Ge3Hf3N8 (space group P-6), -2% biaxial strain in the (0001) plane | GGA-PBEsol | strain energy 8.757 meV atom⁻¹ | half-trace of the in-plane stress tensor (compression negative) -4.415 GPa